| Crystal | Case | Method | Remark | Result |
|---|---|---|---|---|
| layered hexagonal phase of GaN with an indium cation fraction of 8.33%, constrained to stay flat | 0 GPa, Ga44In4N48 quasirandom supercell, single configuration | r2SCAN+rVV10 | - | V per cation 22.83 Å3; unit-cell c/a ratio 1.422 |
| wurtzite AlN with Zn on 25% of the cation sites and Si on 25% of the cation sites | stress-free, one quasi-random Al24Zn12Si12N48 cell | r2SCAN+rVV10 | - | V per cation 20.76 Å3; unit-cell c/a ratio 1.617; mean wurtzite internal parameter u 0.3780 |
| HfO2 (polar orthorhombic Pca2₁) doped with La on 6.25% of the cation sublattice and charge-balanced by vacancies on 1.56% of O sites | σ = 0, Hf30La2O63 SQS (one configuration), homogeneous P reversal through Pbcm, O anions traversing the metal planes | r2SCAN+rVV10 | - | VTS per cation 33.13 Å3; calculated bandgap energy (at the transition state) 4.0 eV |
| antipolar orthorhombic (Pbca) Hf0.5Zr0.5O2 doped with 12.5 cat.% Sm, charge-compensated by oxygen vacancies on 3.12% of the O sites | 0 GPa, Hf14Zr14Sm4O62 quasirandom supercell, single configuration | r2SCAN+rVV10 | - | V per cation 34.44 Å3 |
| wurtzite AlN with B on 16.7% of the cation sites | (0001) film at -2% biaxial strain, one quasi-random Al40B8N48 cell, uniform polarization reversal through the layered hexagonal structure | r2SCAN+rVV10 | - | VTS per cation 19.11 Å3; ratio of lattice constants c/a at the transition state 1.705; calculated bandgap energy (at the transition state) 3.8 eV |
| wurtzite AlN with Hf on 4.17% of the cation sites and C on 4.17% of the anion sites | stress-free, one quasi-random Al46Hf2C2N46 cell, uniform polarization reversal through the layered hexagonal structure | r2SCAN+rVV10 | - | VTS per cation 20.06 Å3; ratio of lattice constants c/a at the transition state 1.302; calculated bandgap energy (at the transition state) 3.6 eV |
| rock-salt Al0.75Sc0.25N doped with 8.33 at.% La (cation basis) | 0 GPa, Al32Sc12La4N48 quasirandom supercell, single configuration | r2SCAN+rVV10 | - | V per cation 20.54 Å3 |
| rock-salt Zn0.67Mg0.33O doped with 16.7 at.% Be (cation basis) | 0 GPa, Zn24Mg16Be8O48 quasirandom supercell, single configuration | r2SCAN+rVV10 | - | V per cation 18.63 Å3 |
| polar orthorhombic (Pca21) Hf0.5Zr0.5O2 with Gd on 3.12% of the cation sites and Ta on 3.12% of the cation sites | fully relaxed, one Hf15Zr15GdTaO64 SQS, uniform switching through the tetragonal P4_2/nmc structure | r2SCAN+rVV10 | 4f levels left out | VTS per cation 33.72 Å3; calculated bandgap energy (at the transition state) 4.4 eV |
| nonpolar orthorhombic Pbcn polymorph of HfO2 in which Y occupies 3.12% and Sc occupies 3.12% of the metal sites while vacancies on 1.56% of the O sites maintain electroneutrality | 0 GPa, Hf30YScO63 quasirandom supercell, single configuration | r2SCAN+rVV10 | - | V per cation 36.33 Å3 |
| wurtzite AlN with Y on 41.7% of the cation sites | stress-free, one quasi-random Al28Y20N48 cell, lowest unconstrained path found for polarization reversal in 48 formula units | r2SCAN+rVV10 | - | VTS per cation 26.58 Å3; ratio of lattice constants c/a at the transition state 1.535; calculated bandgap energy (at the transition state) 2.6 eV |
| rock salt-type AlN:Mg,Mo (12.5% Mg, 4.17% Mo, relative to all cations) | 0 GPa, Al40Mg6Mo2N48 quasirandom supercell, single configuration | r2SCAN+rVV10 | - | V per cation 17.07 Å3 |
| wurtzite GaN doped with 8.33% Sc on the cation sites | (0001) film, εxx = εyy = -2%, single SQS cell (Ga44Sc4N48) | r2SCAN+rVV10 | - | V per cation 22.44 Å3; unit-cell c/a ratio 1.672; mean wurtzite internal parameter u 0.3724; average in-plane stress (positive = tensile, negative = compressive) -8.8 GPa |
| cubic zinc-blende AlN with 16.7% of the cations substituted by Nd | 0 GPa, Al40Nd8N48 quasirandom supercell, single configuration | r2SCAN+rVV10 | - | V per cation 23.39 Å3 |
| polar orthorhombic ZrO2 (space group Pca2₁) | (111) thin film, -3% biaxial misfit strain, collective polarization reversal passing through the tetragonal structure | r2SCAN+rVV10 | the tetragonal structure is distorted | VTS per cation 33.30 Å3; calculated bandgap energy (at the transition state) 4.6 eV |
| tetragonal (P42/nmc) HfO2 with Sr on 6.25% of the cation sites and compensating vacancies on 3.12% of the O sites | clamped to the polar phase's (111) plane at 0% biaxial strain, in its own lowest orientation, one quasi-random Hf30Sr2O62 cell | r2SCAN+rVV10 | the tetragonal cell is distorted, and is tetragonal only on average | V per cation 33.64 Å3; average in-plane stress (positive = tensile, negative = compressive) 1.4 GPa |
| wurtzite AlN doped with 41.7% Sc on the cation sites | (0001)-oriented film at +1% epitaxial strain, biaxial, one Al28Sc20N48 special quasirandom structure, uniform switching through the hexagonal layered (h-BN-type) phase | r2SCAN+rVV10 | - | VTS per cation 21.48 Å3; ratio of lattice constants c/a at the transition state 1.330; calculated bandgap energy (at the transition state) 1.5 eV |
| polar orthorhombic HfO2 (space group Pca2₁) | (011) film, +3% epitaxial strain | r2SCAN+rVV10 | - | V per cation 34.37 Å3; mean polar shift of the anions from ideal fluorite positions 0.250 Å; average in-plane stress (positive = tensile, negative = compressive) 9.9 GPa |
| polar orthorhombic (Pca21) Hf0.5Zr0.5O2 with Fe on 6.25% of the cation sites and compensating vacancies on 1.56% of the O sites | stress-free, one quasi-random Hf15Zr15Fe2O63 cell, uniform polarization reversal through the tetragonal structure | r2SCAN+rVV10 | the tetragonal structure is distorted | VTS per cation 33.40 Å3; calculated bandgap energy (at the transition state) 2.0 eV |
| wurtzite GaN with Sr on 25% of the cation sites and Zr on 25% of the cation sites | stress-free, one quasi-random Ga24Sr12Zr12N48 cell | r2SCAN+rVV10 | - | V per cation 28.54 Å3; unit-cell c/a ratio 1.532; mean wurtzite internal parameter u 0.3946 |
| layered hexagonal phase of GaN with a scandium cation fraction of 50%, constrained to stay flat | in-plane lattice fixed to that of wurtzite (0001) at +2% biaxial strain, one Ga24Sc24N48 special quasirandom structure | r2SCAN+rVV10 | - | V per cation 23.70 Å3; unit-cell c/a ratio 1.332; average in-plane stress (positive = tensile, negative = compressive) -7.8 GPa |
| non-polar orthorhombic (Pbcn) HfO2 with Sc on 6.25% of the cation sites and Nb on 6.25% of the cation sites | stress-free, one quasi-random Hf28Sc2Nb2O64 cell | r2SCAN+rVV10 | - | V per cation 36.23 Å3 |
| wurtzite AlN doped with 8.33% B on the cation sites | (0001)-oriented film at -2% epitaxial strain, biaxial, one Al44B4N48 special quasirandom structure, uniform switching through the hexagonal layered (h-BN-type) phase | r2SCAN+rVV10 | - | VTS per cation 18.63 Å3; ratio of lattice constants c/a at the transition state 1.594; calculated bandgap energy (at the transition state) 4.5 eV |
| t-phase HfO2 (P42/nmc) with 6.25% Nd (cation-site basis) and 1.56% compensating O vacancies (O-site basis) | 0 GPa, Hf30Nd2O63 quasirandom supercell, single configuration | r2SCAN+rVV10 | the tetragonal cell is distorted, and is tetragonal only on average | V per cation 33.53 Å3 |